Cs2NaMnO4 (P21/m, No. 11) | r2SCAN+U | electric field gradient V_zz at Na: 0.57 ×10²¹ V/m² | EFG asymmetry parameter η at the Na site: 0.13 | absolute value of eQV_zz/h at the sodium nucleus: 1.44 MHz | max. NQR freq. (Na): 0.723 MHz | electric field gradient V_zz at Mn: -0.63 ×10²¹ V/m² | EFG asymmetry parameter η at the Mn site: 0.68